First-principles data

## Ti5Si3 (space group P6_3/mcm), (10-10) surface plane, outer planes as cut: Ti2/Ti2Si2/Ti2/Ti2 at depths of 0.0/1.6/3.2/3.8 Å
optB88-vdW//rev-vdW-DF2 results
remark: not checked against measurements
surface energy (at mid-range chemical potentials): 2.72 J/m2

## Si0.5Ge0.5(100) with OH on each dimer's Si and H on its Ge, on alternate sides of the row, with adsorbed MoO2Cl2, coverage 0.82 per nm², intact
HSE06-D3//r2SCAN+rVV10 results
remark: not checked against measurements; one random arrangement of the alloy; at best metastable, as a reacted form is lower in r2SCAN+rVV10
adsorption energy (negative if bound): -1.05 eV

## alpha-Al2O3 (space group R-3c), vanadium (V, which isn't a vacancy) on Al's site, charge +2, atom: Al with 6 O at 1.81 to 2.09 Å, 2.9 Å from the defect
PBEsol ΔSCF on r2SCAN geometries results
remark: such values missed their lab check, which had only other elements
core-level Al 2p binding-energy shift (relative to the perfect crystal): 0.84 eV

## layered hexagonal (held flat) GaN with Sc on 25% of the cation sites, clamped to the wurtzite phase's (0001) plane at -2% biaxial strain, one quasi-random Ga36Sc12N48 cell
HSE06 on r2SCAN+rVV10 geometries results
remark: not checked against measurements
highest filled level relative to the wurtzite film's (aligned at the anions): 0.56 eV
lowest empty level relative to the wurtzite film's (aligned at the anions): 0.13 eV

## Se + Pb system (two neutral atoms in free space), lowest electronic state found, head-on collision, by centre-of-mass energy
scalar-relativistic CCSD(T) results
remark: not checked against measurements; lacks spin-orbit coupling, which matters here
distance of closest approach (at 1 eV): 1.875 Å
distance of closest approach (at 3 eV): 1.813 Å
distance of closest approach (at 10 eV): 1.669 Å
distance of closest approach (at 30 eV): 1.464 Å
distance of closest approach (at 100 eV): 1.194 Å

## SiC (space group P63mc), single Shockley stacking fault (3,1) on (0001), 4H polytype, Zhdanov numbers counted towards the Si face, with 2×10²⁰ free electrons per cm³
HSE06 on r2SCAN geometries results
remark: not checked against measurements
fault energy: -5.0 mJ/m²

## H interstitial in 2:2:1 (In:Ga:Zn) amorphous In-Ga-Zn oxide, charge -1, as a hydroxyl whose O is bonded to In at 2.23 Å, In at 2.25 Å, with the next O 1.67 Å from H
DFT (r2SCAN) results
remark: a learned potential made the glass; this method's wavenumbers just missed their lab check
harmonic O-H stretch wavenumber: 3238 cm-1
O-H bond length: 0.986 Å
Bader charge of H: 0.59 e

## quartz (SiO2) (space group P3_221), substitutional B on the Si site complexed with substitutional B on the Si site, charge -1, spin 1/2, about C1 symmetry, nucleus: Si with 4 O at 1.60 to 1.63 Å, 3.81 Å from the atom with the most spin
PBEsol on HSE06 geometries results
remark: the isotropic part lacks core polarization
isotropic ²⁹Si hyperfine coupling a: -0.20 MHz
axial ²⁹Si hyperfine coupling b (A∥ = a + 2b): -0.66 MHz

## clean (010) face of orthorhombic NiSi (Pnma, shortest axis b), surface Ni atom (bonded to 4 Si, and to Cl and Ta of the adsorbate; 0.4 Å above the adsorbate-free surface's top heavy atom) beside reacted TaCl5 (split into Cl3Ta (on Ni and Si) and 2 × Cl (on Si)), coverage 0.89 per nm²
r2SCAN ΔSCF on r2SCAN+rVV10 geometries results
remark: its lab check passed, but had no case like this; the thin slab distorts; the surface is metastable, as it has a lower form; other products may be lower
core-level Ni 2p3/2 binding-energy shift (relative to the substrate's own line): -0.78 eV
initial-state part of the Ni 2p3/2 shift (relative to the substrate's own line): -0.76 eV
final-state (screening) part of the Ni 2p3/2 shift (relative to the substrate's own line): -0.02 eV

## reduced-density amorphous InGaZnO4 (ρ = 4.75 g cm⁻³), Ga atom (bonded to 4 O; 3.30 Å from the defect) at an O vacancy (charge +2; the missing O was bonded to 1 In, 1 Ga and 1 Zn; nearest metals Zn at 2.3 Å, In at 3.3 Å, Ga at 3.3 Å and In at 3.6 Å)
DFT (r2SCAN) results
remark: not checked against measurements; a learned potential made the glass; without the cell's charged background, about 0.2 eV higher per unit of positive charge; with the core hole its sign may differ
initial-state Ga 1s binding-energy shift (relative to its element's mean in the defect-free film): 0.12 eV
initial-state Ga 1s binding-energy shift (relative to the same atom without the defect): 0.48 eV

## reaction CHCl2I(g) + e⁻ → CCl2I⁺(g) + H(g) + 2e⁻
B2GP-PLYP-D3(BJ)//ωB97X-D3(BJ) results
remark: this method's mean absolute error is over its lab check's limit
thermochemical threshold energy at 0 K: 11.57 eV

## formation of the neutral complex [Cd(C2H6O7P2)(H2O)4] from [Cd(H2O)7]²⁺ and C2H6O7P2²⁻ with release of 3 H2O in aqueous solution, ligand, in any protonation state: 1-hydroxyethane-1,1-diphosphonate
PBE0-D3(BJ)/SMD//B3LYP-D4 with no outer waters results
remark: the same calculation in ωB97M-V/SMD missed its lab check; the method's mean absolute error on like measurements is 8.8 log units
log10 of the binding constant at 25 °C: 16.1

## a parallel bilayer of MgCl2 on H-MoTe2 with its upper layer shifted 1/6 of the cell's long diagonal from AbA AbC stacking, sites lettered from the bottom, anions in capitals, strained to a common lattice, AbA BcA is at 1/3
r2SCAN+rVV10 results
remark: not checked against measurements
energy relative to AbA BcA stacking: 31.67 meV per unit cell
interlayer spacing between the facing atomic planes: 3.769 Å
electrostatic potential step (vacuum above minus below): 111.8 mV

## amorphous InZnO_x (In/Zn = 1/3), O atom (neighbours Zn at 1.93 Å (which has 4 O), Zn at 1.93 Å (4 O), Zn at 2.05 Å (4 O), In at 2.12 Å (6 O)), defect-free, quenched sample 4, 1 eV broadening, energy scale calibrated to ZnO's measured peak
r2SCAN with half a core hole results
remark: such values missed their lab check; a learned potential made the glass
onset of the O K-edge absorption (where the cross-section reaches 0.25 Mb): 531.88 eV
centroid of the O K-edge absorption (over 528 to 548 eV): 539.03 eV
peak energy of the O K-edge absorption (1st of 3 peaks): 534.7 eV
peak energy of the O K-edge absorption (2nd of 3 peaks): 538.1 eV
peak energy of the O K-edge absorption (3rd of 3 peaks): 545.4 eV

## aqueous conversion of [CaF(H2O)7]⁺ (dodecahedral, singlet) to [CaF(H2O)5]⁺ (octahedral, singlet), balanced by liquid water
ωB97M-V/SMD//B3LYP-D4 with no outer waters results
remark: not checked against measurements
standard Gibbs energy change at 25 °C: -3.5 kJ/mol

## clean (0001) surface of ruthenium, reaction [C6H17N2Si]* + HfCp(OMe)3 → OMe* + [C6H17N2Si]Hf(C5H5)(OMe)2* (HfCp(OMe)3 = (cyclopentadienyl)trimethoxohafnium) at a full inhibitor layer of bis(dimethylamino)dimethylsilane (bound by SiMe2(NMe2)2 → SiC6H17N2* + ½ H2; 1.9 per nm²), 1.57 nm² cell, gas at 10 Pa
transition-state theory on rev-vdW-DF2//r2SCAN+rVV10 results
remark: not checked against measurements; from a constrained structure, not a true saddle; with estimated vibrations
log10 of the rate constant of the reaction from the adsorbed state in s⁻¹ (250 °C): -17.2

## the aqueous equilibrium [Zn(H2O)6]²⁺ + C6H4O2²⁻ ⇌ [Zn(C6H4O2)(H2O)4] + 2 H2O, ligand, in any protonation state: catecholate
ωB97M-V/SMD//B3LYP-D4 with no outer waters results
remark: this method missed its lab check; the method's mean absolute error on like measurements is 8.1 log units
log10 of the binding constant at 25 °C: 24.1
standard Gibbs energy of reaction at 25 °C: -137.8 kJ/mol

## Zr2Ga (space group I4/mcm), r2SCAN structure
DFT (PBEsol) results
product ρλ of resistivity and mean free path (constant mean free path, along a): 14.5 ×10⁻¹⁶ Ω m²
product ρλ of resistivity and mean free path (constant mean free path, along c): 9.09 ×10⁻¹⁶ Ω m²
product ρλ of resistivity and mean free path (constant mean free path, from the conductivity's mean over directions): 12.1 ×10⁻¹⁶ Ω m²

## beta-Si3N4 (space group P6_3/m), substitutional P on the Si site complexed with substitutional Hf on the Si site, charge +1, C1 but nearly Cs symmetry, atom: the defect's P, with 4 N as neighbours
HSE06 at r2SCAN's lattice results
single-atom (Einstein) wavenumber (stiffest axis, with all other atoms held): 673 cm-1

## amorphous HfO2 with 6.7 OH per nm², tetrakis(dimethylamido)hafnium adsorbed on a full inhibitor layer of trichloro(propyl)silane (bound by Si(nPr)Cl3 + H* → SiC3H7Cl2* + HCl; 2.5 per nm²), less one molecule per cell,, 1.19 nm² cell
transition-state theory on r2SCAN+rVV10 results
remark: not checked against measurements; one patch of a glass that a learned potential made; with estimated vibrations
Arrhenius activation energy of molecular desorption (250 °C): 0.84 eV
log10 of the prefactor of molecular desorption in s⁻¹ (250 °C): 19.1
log10 of the rate constant of molecular desorption in s⁻¹ (150 °C): 9.0
log10 of the rate constant of molecular desorption in s⁻¹ (250 °C): 11.0
log10 of the rate constant of molecular desorption in s⁻¹ (350 °C): 12.3

## wurtzite ZnO alloyed with Li and Al at 8.33% and 8.33% of the cation sites, respectively, stress-free, one quasi-random Zn40Li4Al4O48 cell
DFT-LDA results
remark: not checked against measurements
electromechanical coupling kt²: 8.1 %

## gas-phase dissociative ionization e⁻ + TeMe(SH) → TeMe + SH⁺ + 2 e⁻
B2GP-PLYP-D3(BJ)//ωB97X-D3(BJ) results
remark: not checked against measurements
thermochemical threshold energy at 0 K: 12.45 eV

## film of HfO2 on nitrided-SiO2/Si(001), O atom (bonded to 2 Si at 1.65 to 1.71 Å with an angle of 142°; 2.9 Å from the defect's centre; 1.2 Å into the amorphous SiO2 from the Si/SiO2 interface at the channel's upper face) at a Si dangling bond (backed by three Si) (charge 0; spin moment 1 μB; 1.1 Å into the Si from the Si/SiO2 interface at the channel's upper face) in a stack
PBEsol ΔSCF on HSE06 geometries results
remark: atoms' shifts narrowly missed their lab check; one small model of the interface
initial-state part of the O 1s shift (relative to the same atom without the defect): -0.01 eV
final-state (screening) part of the O 1s shift (relative to the same atom without the defect): -0.06 eV

## δ-Pd2Al3, averaged over orientations, single crystal with fully diffuse surfaces
r2SCAN + spin-orbit coupling + a Boltzmann size-effect model results
remark: not checked against measurements; its bulk resistivity comes from a calculation that missed its lab check
square-wire resistivity at 295 K (5 nm wide): 37.3 μΩ cm
square-wire resistivity at 295 K (10 nm wide): 22.0 μΩ cm
square-wire resistivity at 295 K (20 nm wide): 14.2 μΩ cm
square-wire resistivity at 295 K (50 nm wide): 9.41 μΩ cm